DFT results

orthorhombic Ni5Al3 (Cmmm, #65), 0.2 at.% excess Ni, with the a axis shorter than b
functional: r2SCAN + dilute-defect thermodynamics
remark: this method missed its lab check on diffusion in compounds; a lower path may exist; a lower form of the defect may exist
effective activation energy for diffusion along b via the Ni antisite-vacancy pair at 300 °C (formation + migration): 3.34 eV